InMe3 adsorbed on bare rutile TiO2(110), coverage 0.87 per nm², reacted: split into InC2H6 (on O) and CH3 (on O), 1 In-C bond opened by rev-vdW-DF2//r2SCAN+rVV10 (remark: not checked against measurements; electrons probably enter the slab's conduction band, so it's sensitive to the cell and method; depends on the slab's thickness; other products may be lower) => energy of reactive adsorption from the gas phase, negative for exothermic adsorption -1.45 eV
hexafluorobutadiene adsorbed on bare monoclinic HfO2(-111), coverage 0.76 per nm², reacted: split into C4F5 (on Hf and O) and F (on Hf), 1 C-F bond opened by HSE06-D3//r2SCAN+rVV10 (remark: not checked against measurements; other products may be lower) => energy of reactive adsorption from the gas phase, negative for exothermic adsorption -2.77 eV
XeF2 adsorbed on dried amorphous SiO2, with strained, exposed Si and 1.4 free OH per nm², coverage 0.69 per nm², reacted: split into XeF (on O) and F (on Si), 1 Xe-F bond opened by r2SCAN+rVV10 (remark: this method missed its lab check; one small patch, and a learned potential made the glass; the surface is metastable, as it has a lower form; other products may be lower) => energy of reactive adsorption from the gas phase, negative for exothermic adsorption -3.37 eV
CF2 adsorbed on Si(100)-(2×1), with one H on each dimer atom, coverage 0.85 per nm², reacted: CHF2 (with H from the surface, on Si) by HSE06-D3//r2SCAN+rVV10 (remark: not checked against measurements; other products may be lower) => energy of reactive adsorption from the gas phase, negative for exothermic adsorption -2.76 eV
acetic acid adsorbed on bare monoclinic ZrO2(-111), coverage 0.75 per nm², reacted: split into C2H3O2 (on Zr) and H (on O), 1 O-H bond opened by ωB97M-V//r2SCAN+rVV10 (remark: other products may be lower) => energy of reactive adsorption from the gas phase, negative for exothermic adsorption -2.93 eV
AlMe2Cl adsorbed on Si0.5Ge0.5(100)-(2×1), with one Cl on each dimer atom, coverage 0.82 per nm², reacted: split into AlCH3Cl2 (with Cl from the surface, on Cl) and CH3 (on Si), 1 Al-C bond opened by rev-vdW-DF2//r2SCAN+rVV10 (remark: not checked against measurements; one random arrangement of the alloy; counts from the monomer, though the vapour can be largely dimers; other products may be lower) => energy of reactive adsorption from the gas phase, negative for exothermic adsorption -1.34 eV
clean AlN(101̄0) with adsorbed BCl₃, coverage 1.08 per nm², reacted: split into BCl2 (on Al and N) and Cl (on Al), 1 B-Cl bond opened by RPBE-D3//r2SCAN+rVV10 (remark: not checked against measurements; other products may be lower) => energy of reactive adsorption from the gas phase, negative for exothermic adsorption -3.58 eV
clean RuAl(110) with adsorbed H₂O₂, coverage 1.00 per nm², reacted: split into 2 × OH (on Al and Ru), 1 O-O bond opened by r2SCAN+rVV10 (remark: this method missed its lab check; other products may be lower) => energy of reactive adsorption from the gas phase, negative for exothermic adsorption -5.42 eV